First-principles data

K2CaCdP2 [P-4m2] by HSE06 => calculated band-gap energy 1.74 eV